First-principles data

Compound  Symmetry  Functional  Magnitude of ms(Pu) with SOC [Bohr magnetons]  net spin moment with SOC [μB per formula unit]
monoclinic PuPb2SrO6  #12  r²SCAN  1.68  1.87